Computed values

We ran r2SCAN with semicore states on an O atom (bonded to 1 In, 1 Ga and 1 Zn at 1.85 to 2.07 Å) in amorphous phase of InGaZnO4 (3 K/ps quench) (pristine, quenched model 3) (remark: such values missed their lab check; a learned potential made the glass) and found that its ¹⁷O quadrupole coupling C_Q (eQV_zz/h) is 5.22 MHz.
When an O atom (bonded to 1 In, 1 Ga and 1 Zn at 1.83 to 2.09 Å) (the lower in coupling of 2 such) in amorphous In-Ga-Zn oxide (In:Ga:Zn = 1:3:6) (defect-free, quenched sample 4) is calculated with HSE06 on r2SCAN geometries (remark: such values missed their lab check; a learned potential made the glass), the ¹⁷O quadrupole coupling C_Q (eQV_zz/h) is 4.79 MHz.
When an O atom (bonded to 1 In and 2 Ga; to 2 Ga and 1 Zn without the defect; 2.91 Å from the defect) at an O vacancy holding one H (charge +1; as H on metal; the missing O was bonded to 2 Ga and 1 Zn; nearest metals Ga at 2.0 Å, Ga at 2.0 Å, Zn at 2.9 Å, Ga at 3.2 Å and Ga at 3.3 Å) in In-Ga-Zn oxide (amorphous, 1:3:2 metal atomic ratio) is calculated with r2SCAN (remark: such values missed their lab check; a learned potential made the glass), the ¹⁷O quadrupole coupling C_Q (eQV_zz/h) is 5.30 MHz and the asymmetry parameter of the nuclear quadrupole interaction is 0.68.
We ran LAK on r2SCAN geometries on an O atom (bonded to 1 In and 3 Zn at 1.94 to 2.22 Å) in In-Ga-Zn oxide (amorphous, 1:1:2 metal atomic ratio) (pristine, quenched model 1) (remark: such values missed their lab check; a learned potential made the glass) and found that its ¹⁷O quadrupole coupling C_Q (eQV_zz/h) is -1.39 MHz.
When an O atom (bonded to 3 Ga; 2.81 Å from the defect) at interstitial H (charge -1; as H on metal; nearest metals Ga at 1.7 Å, Ga at 2.0 Å, Ga at 2.5 Å, Zn at 2.9 Å and Ga at 3.1 Å) in a-GaZnO (Ga:Zn = 5:1) is calculated with LAK on r2SCAN geometries (remark: such values missed their lab check; a learned potential made the glass; usually not the lowest form at this charge), the ¹⁷O quadrupole coupling C_Q (eQV_zz/h) is 4.42 MHz.
We ran LAK on r2SCAN geometries on an O atom (bonded to 4 In at 2.05 to 2.28 Å) in In2O3 in the amorphous state (pristine, quenched model 2) (remark: such values missed their lab check; a learned potential made the glass) and found that its ¹⁷O quadrupole coupling C_Q (eQV_zz/h) is -2.10 MHz.
We ran r2SCAN on an O atom (bonded to 2 In and 3 Zn; 3.34 Å from the defect) at an O vacancy (charge +2; the missing O was bonded to 3 In and 2 Zn; nearest metals Zn at 2.2 Å, In at 2.4 Å, In at 2.4 Å, Zn at 2.4 Å and In at 2.6 Å) in a-InZnO (In:Zn = 1:2) (remark: such values missed their lab check; a learned potential made the glass) and found that its ¹⁷O quadrupole coupling C_Q (eQV_zz/h) is 2.18 MHz and its asymmetry parameter of the nuclear quadrupole interaction is 0.51.
When an O atom (bonded to 1 In and 2 Ga at 1.85 to 2.23 Å) in a-InGaO (In:Ga = 1:2) (pristine, quenched model 1) is calculated with LAK on r2SCAN geometries (remark: such values missed their lab check; a learned potential made the glass), the ¹⁷O quadrupole coupling C_Q (eQV_zz/h) is -3.64 MHz.
We ran LAK on r2SCAN geometries on an O atom (bonded to 2 Ga and 1 Zn; 2.58 Å from the defect) at an O vacancy holding one H (charge +1; as H on metal; the missing O was bonded to 2 In and 1 Ga; nearest metals Ga at 1.6 Å, In at 2.2 Å, In at 2.6 Å, In at 3.2 Å and In at 3.6 Å) in In-Ga-Zn oxide (amorphous, 3:1:1 metal atomic ratio) (remark: such values missed their lab check; a learned potential made the glass) and found that its ¹⁷O quadrupole coupling C_Q (eQV_zz/h) is -4.06 MHz.
We ran HSE06 on r2SCAN geometries on an O atom (bonded to 4 In at 2.16 to 2.29 Å) in In-Ga-Zn oxide (amorphous, 10:1:1 metal atomic ratio) (pristine, quenched model 1) (remark: such values missed their lab check; a learned potential made the glass) and found that its ¹⁷O quadrupole coupling C_Q (eQV_zz/h) is -1.81 MHz.
We ran HSE06 on r2SCAN geometries on an O atom (bonded to 2 In and 1 Ga; to 2 In and 2 Ga without the defect; 2.64 Å from the defect) at an O vacancy (charge 0; the missing O was bonded to 4 In; nearest metals In at 1.7 Å, In at 2.1 Å, In at 2.5 Å, In at 2.6 Å and Ga at 3.8 Å) in a-InGaO (In:Ga = 1:1) (remark: such values missed their lab check; a learned potential made the glass; includes a lasting rearrangement of the glass; the sign means little, as η is near 1) and found that its ¹⁷O quadrupole coupling C_Q (eQV_zz/h) is 1.42 MHz.
When an O atom (bonded to 1 In and 2 Zn; 3.39 Å from the defect) at an O vacancy holding two H (charge 0; as two H on metals; the missing O was bonded to 2 In and 1 Ga; nearest metals Ga at 1.8 Å, In at 2.1 Å, Zn at 3.0 Å, In at 3.2 Å and Zn at 3.4 Å) in amorphous In-Ga-Zn oxide (In:Ga:Zn = 5:1:6) is calculated with LAK on r2SCAN geometries (remark: such values missed their lab check; a learned potential made the glass; includes a lasting rearrangement of the glass), the ¹⁷O quadrupole coupling C_Q (eQV_zz/h) is 4.19 MHz.